compound	space group	functional	computed smallest direct gap [eV]
monoclinic aluminum orthotantalate	P2/c, monoclinic	HSE06@PBE	5.674